Calculated properties

- ZnBa2SbN (space group P2_1/m): r²SCAN+rVV10 average vibrational frequency of the barium atoms 87 cm^-1, average vibrational frequency of the zinc atoms 158 cm^-1, average vibrational frequency of the antimony atoms 101 cm^-1, average vibrational frequency of the nitrogen atoms 329 cm^-1
- CoSnF6 (space group R-3), at 600 K: r²SCAN+U phonon frequency below which 50% of the heat is carried for a grain size of 100 nm 63 cm^-1, phonon frequency below which 90% of the heat is carried for a grain size of 100 nm 178 cm^-1